Computed values

1. (11-20) MgBeZn2Te4 surface (P3m1), 10.6 Å slab: HISS theoretical band gap E_g 3.2 eV
2. Ca3ZnMnO6 (R-3c), Ga substituting for Zn, 1 in 4: PBEsol (remark: not the ground state) theoretical max. energy gap near E_F 1.472 eV, theoretical energy gap between occupied and unoccupied states 0.000 eV
3. TiBi2FeO6 (R3), neutral Bi vacancy (site 1 of 2), 30-atom cell: r²SCAN net magnetic moment of the simulation cell (spin only) 15 μ_B, maximum local spin moment 4.014 μ_B
4. (111) Pd2Ni6N surface (Fm-3m), 16.9 Å slab: BLYP mean density of states in a window of roughly ±0.2 eV centred on E_F 1.368 states/eV per atom
5. Na2PtS2 (Immm): PBEsol theoretical E_g (direct) 1.478 eV
6. Au3AgCu2 (P4/mmm): EAM (force field) elastic modulus C44 57.10 GPa, isotropic Poisson ratio (VRH) 0.373, longitudinal sound speed in the polycrystalline material 3.459 km/s, transverse acoustic velocity v_T in polycrystalline form 1.556 km/s, Debye temperature derived from elastic moduli 210.8 K
7. Au3Ag7In2 (P2/m): r²SCAN mean density of states in a window of roughly ±0.4 eV centred on E_F 0.297 states/eV per atom
8. (100) ScZrSi surface (P4/nmm), 12.0 Å slab: WC (remark: doubtful: it includes the strain energy of another functional's geometry) surface energy 1.8 J/m²